Calculated properties

We ran transition-state theory on ωB97M-V//PBE0-D3(BJ) on the gas-phase reaction SiMe(OMe)3 + H2O → Si(OH)(OMe)3 + CH4 (remark: not checked against measurements; the barrier from the reactants' complex may be much higher) and found that its log10 of the reaction frequency per molecule (s⁻¹) in 100 Pa of co-reactant at 200 °C is -17.5, its log10 of the reaction frequency per molecule (s⁻¹) in 100 Pa of co-reactant at 300 °C is -14.2 and its log10 of the reaction frequency per molecule (s⁻¹) in 100 Pa of co-reactant at 400 °C is -11.8. We ran r²SCAN+rVV10 on rescaled rev-vdW-DF2 geometries on substitutional Br on one Al site 5.4 Å below the Al-terminated Al3Ti(110) surface (remark: the same calculation in rev-vdW-DF2 missed its lab check on pure metals) and found that its incorporation energy of Br in place of Al (Br supplied by gaseous HBr minus ½ H2, displaced atom going to crystalline Al) is 2.27 eV.